[r2SCAN] Ag3S8SbY3 (space group R-3m): ħω_p (intraband, unscreened) = 1.64 eV, minimum unscreened plasma energy over polarizations = 0.14 eV, lowest plasmon energy = 16.31 eV, onset of interband transitions = 0.69 eV, αs (opaque sample) = 78 %, daylight transmittance of a 10 nm film = 75 %
[r2SCAN] B2Rh3Sr (space group P6/mmm): ħω_p (intraband, unscreened) = 3.69 eV, minimum unscreened plasma energy over polarizations = 3.20 eV, lowest plasmon energy = 12.66 eV, plasmonic quality factor −ε1/ε2 at 633 nm = 0.05, αs (opaque sample) = 48 %, daylight transmittance of a 10 nm film = 31 %
[r2SCAN+rVV10] In7GaBi4 (space group C2/m): ħω_p (intraband, unscreened) = 5.01 eV, minimum unscreened plasma energy over polarizations = 3.68 eV, lowest plasmon energy = 11.72 eV, plasmonic quality factor −ε1/ε2 at 633 nm = 0.75, αs (opaque sample) = 27 %, daylight transmittance of a 10 nm film = 20 %
[r2SCAN] LaIrGeN (space group P4/nmm): ħω_p (intraband, unscreened) = 3.44 eV, minimum unscreened plasma energy over polarizations = 3.33 eV, lowest plasmon energy = 0.94 eV, onset of interband transitions = 1.25 eV, transparency window width above the plasmon energy = 0.31 eV, αs (opaque sample) = 64 %
[r2SCAN] Ca2In4Sn3 (space group C2/m): ħω_p (intraband, unscreened) = 5.44 eV, minimum unscreened plasma energy over polarizations = 4.15 eV, lowest plasmon energy = 11.84 eV, plasmonic quality factor −ε1/ε2 at 633 nm = 0.93, αs (opaque sample) = 23 %, daylight transmittance of a 10 nm film = 17 %
[r2SCAN+rVV10] gadolinium polonide (space group P-6m2): ħω_p (intraband, unscreened) = 1.44 eV, minimum unscreened plasma energy over polarizations = 1.34 eV, lowest plasmon energy = 14.20 eV, onset of interband transitions = 0.65 eV, αs (opaque sample) = 64 %, daylight transmittance of a 10 nm film = 42 %
[r2SCAN] ordered SrGe0.5Si0.5 (space group Amm2): ħω_p (intraband, unscreened) = 2.34 eV, minimum unscreened plasma energy over polarizations = 1.44 eV, lowest plasmon energy = 11.94 eV, αs (opaque sample) = 63 %, daylight transmittance of a 10 nm film = 32 %, spectral width of the hyperbolic regime = 0.00 eV
[r2SCAN] AlCu2Pt2Ti2Zn (space group P-4m2): ħω_p (intraband, unscreened) = 3.16 eV, lowest plasmon energy = 15.01 eV, plasmonic quality factor −ε1/ε2 at 633 nm = 0.01, αs (opaque sample) = 48 %, daylight transmittance of a 10 nm film = 26 %, spectral width of the hyperbolic regime = 0.00 eV